* Cd3HgMgO5 (Cm, #8): r²SCAN (remark: doubtful: the cell and its end members may not have kept one structure) energy of mixing from MgCd4O5 and MgHg4O5 in the I4/m structure 7.747 meV/atom